{"compound": "Zr6PdSn", "space_group": "P3", "method": "PET-OMAD-S (machine-learned potential)", "Hill-averaged shear modulus GH [GPa]": 43.54, "polycrystalline Young's modulus (Hill) [GPa]": 114.8, "elastic constant C11 [GPa]": 159.8, "elastic constant C12 [GPa]": 72.11, "elastic constant C13 [GPa]": 83.18, "elastic constant C33 [GPa]": 149.9}
{"compound": "Au8Ag3", "space_group": "C2/m", "method": "PET-OMat-S (machine-learned potential)", "Hill-averaged shear modulus GH [GPa]": 19.16, "polycrystalline Young's modulus (Hill) [GPa]": 54.64, "VRH Poisson's ratio": 0.426, "longitudinal sound velocity vl (polycrystalline) [km/s]": 3.041, "isotropic aggregate VS [km/s]": 1.094, "Debye temperature from elastic constants [K]": 141.4}
{"compound": "ordered CuAl0.5In2.5P2S2", "space_group": "I-42m", "method": "MACE-MPA-0 (machine-learned potential)", "Hill-averaged shear modulus GH [GPa]": 27.75, "polycrystalline Young's modulus (Hill) [GPa]": 73.28, "elastic constant C11 [GPa]": 95.50, "elastic constant C12 [GPa]": 59.56, "elastic constant C13 [GPa]": 56.09, "elastic constant C33 [GPa]": 80.98}
{"compound": "GeP2O6F2", "space_group": "P-3", "method": "SevenNet-0+D3(BJ) (machine-learned potential)", "Hill-averaged shear modulus GH [GPa]": 22.93, "polycrystalline Young's modulus (Hill) [GPa]": 49.87, "elastic constant C11 [GPa]": 106.9, "elastic constant C12 [GPa]": 0.78, "elastic constant C13 [GPa]": 8.03, "elastic constant C33 [GPa]": 11.79}